{"formula": "MgO/CaO superlattice (rock salt, (111) orientation)", "case": "3 and 1 cation planes in turn, stress-free, space group R-3m", "xc": "GGA-PBEsol", "remark": "not checked against measurements", "lowest zone-center optical phonon (32-atom cell, no LO-TO splitting) [cm-1]": 152, "highest zone-center optical phonon (32-atom cell, no LO-TO splitting) [cm-1]": 633}